Simulation summary

Within rVV10, MoNb3S8 in R3m (+1.5% biaxial strain in the (0001) plane) is found to have an atomic volume of 20.0 Å3/atom. Ta5W3 in Cmmm was studied in DFT-PBEsol, where its bulk elastic modulus equals 247 GPa. Zn2AgMg3 in P4/mmm was studied in DFT-HSE06 (remark: doubtful: it includes the strain energy of another functional's geometry), where its formation energy per atom equals -0.11 eV per atom. CdZnSrGeSi in C2 was studied in r2SCAN+SOC, where its atomic volume equals 21.5 Å3/atom. Within DFT-r2SCAN, AlBP2 in Pmc21 is found to have a mass per unit volume of 2.620 g/cm³, an avg. NN distance r_NN of 2.086 Å, an average bond length from B to its 4 closest atoms of 2.031 Å and an average bond length from Al to its 4 closest atoms of 2.334 Å. ZrTiN2 in P-3m1 was studied in r2SCAN-L, where its D(E) averaged from about 0.2 eV below to about 0.2 eV above E_F equals 0.364 states/eV per atom. Pt2GeSi in Fm-3m was studied in DFT-r2SCAN, where its mass per unit volume equals 13.59 g/cm³, its avg. NN distance r_NN equals 2.691 Å, its lattice parameter along the a axis equals 6.214 Å and its avg. NN distance at the Pt site (8 neighbors) equals 2.691 Å. BiLi2RbBr3Cl3 in P1 (+1% biaxial strain in the (100) plane, other dimensions held) was studied in DFT-r2SCAN, where its frequency of the lowest Γ-point optical mode (negative values denote imaginary frequencies) equals 36.70 cm⁻¹, its ε_∞ (isotropic average) equals 2.888 and its polarization-averaged long-wavelength refractive index equals 1.700. Within DFT-HSE06, TiHfGa6 in P4/mmm (on the lattice of ScHfGa6) (remark: doubtful) is found to have a D(E) averaged from about 0.2 eV below to about 0.2 eV above E_F of 0.423 states/eV per atom. Within DFT-HSE06, AlAgPd2 in P4/mmm is found to have a bulk elastic modulus of 135 GPa. SnNi2Sb in R-3m was studied in DFT-r2SCAN (remark: doubtful: it relaxed to a cell whose proportions differ from the given one's by over 8%), where its atomic volume equals 17.8 Å3/atom. MnMg4Se2Te3 in Imm2 (on the lattice of Cd4MnSe2Te3) was studied in HISS, where its magnetic moment per atom equals 0.50 μ_B/atom. Mg4RbP2As in P4/mmm (+3.6% uniaxial strain along [100]) was studied in DFT (LDA) (remark: without LO-TO splitting), where its maximum zone-center phonon frequency (no LO-TO splitting) equals 361 cm⁻¹. PbTl2HgBr4 in C2/m (-0.75% biaxial strain in the (010) plane) was studied in DFT-PBEsol, where its atomic volume equals 32.2 Å3/atom. Within r2SCAN+D3(BJ)-ATM+SOC, Sc3Al2AgSe8 in R3m is found to have a formation energy per atom of -1.40 eV per atom. Within DFT-PBEsol, AlLuLi2O4 in I-42m is found to have a c33 of 77.49 GPa, a c44 of 55.25 GPa, a ν (Hill average) of 0.349, an isotropic aggregate V_P of 5.107 km/s, a polycrystalline transverse sound velocity of 2.458 km/s and an elastic Debye temperature θ_D of 381.6 K. Within DFT-r2SCAN, Rh2Ni in I4/mmm (on the lattice of IrRh2) is found to have a D(E) averaged from about 0.2 eV below to about 0.2 eV above E_F of 1.112 states/eV per atom, an average Fermi velocity of 3.936 10⁵ m/s, a spin polarisation near the Fermi level of -28.80 %, a largest atomic spin magnetic moment of 1.061 μ_B, a directionally averaged bare plasma frequency of 6.829 eV and a Drude plasma frequency for light polarized in the basal plane of 7.210 eV. Ag2CdGeS3Se in Cm was studied in HSE12s, where its polycrystalline transverse sound velocity equals 1.908 km/s and its elastic Debye temperature θ_D equals 221.3 K. Within SevenNet-0+D3(BJ) (machine-learned potential), CdNa2SiSe2Te2 in C2 is found to have a frequency of the lowest Γ-point optical mode (negative values denote imaginary frequencies) of 36.14 cm⁻¹. Within DFT-r2SCAN, cubic V2MnO4 (on the lattice of ZnV2O4) is found to have a magnetic moment per atom of 1.29 μ_B/atom. As measured, unstrained V2MnO4 (spinel, Fd-3m) has a saturation moment per atom of 0.3 μB (4.2 K). Within r2SCAN+SOC, CuPdTiY in F-43m (remark: doubtful: the run may have ended in a false, metastable or unconverged electronic or spin state) is found to have a D(E) averaged from about 0.2 eV below to about 0.2 eV above E_F of 1.100 states/eV per atom and a largest atomic spin magnetic moment of 0.006 μ_B. Within DFT-r2SCAN, wurtzite AlN in P63mc is found to have a lattice parameter along the a axis of 3.105 Å, a lattice constant c of 4.975 Å, a mass per unit volume of 3.277 g/cm³, an avg. NN distance r_NN of 1.887 Å, a d_min(N–first shell) of 1.887 Å and a maximum distance from N to its first-shell neighbors of 1.899 Å. In the lab, it shows a = 3.11 Å (hP4) and a density of 3.26 g/cm³ (point group 6mm). Within DFT-PBEsol, BaCaN12 in Pm is found to have an elastic Debye temperature θ_D of 270.8 K. VSSe in P3m1 (on the lattice of HfSSe) was studied in rVV10, where its D(E) averaged from about 0.4 eV below to about 0.4 eV above E_F equals 0.594 states/eV per atom, its spin polarisation near the Fermi level equals 35.70 % and its largest atomic spin magnetic moment equals 1.247 μ_B. Within DFT (LDA), Cd3NCl2I in Pm (remark: doubtful) is found to have a harmonic mean of the directional hole effective masses of 0.379 m_e. InRu2Fe in R-3m was studied in DFT-PBEsol, where its bulk elastic modulus equals 215 GPa. Ga3GdO6 in R3 was studied in DFT-r2SCAN, where its bulk elastic modulus equals 185 GPa. Within AM05, Zn2Sn2Se3Te in Cm is found to have a harmonic mean of the directional hole effective masses of 0.246 m_e. RuTi3 in Cmcm was studied in DFT-HSE06, where its calculated E_g equals 0.00 eV. Within DFT-r2SCAN, SbAsP6 in R3 is found to have a frequency of the lowest Γ-point optical mode (negative values denote imaginary frequencies) of 73.78 cm⁻¹. Within DFT-HSE06, In2ScGaN4 in Cm is found to have a calculated min. direct gap of 2.727 eV. Within mBEEF, In5CuY in P4/mmm is found to have a D(E) averaged from about 0.2 eV below to about 0.2 eV above E_F of 0.385 states/eV per atom.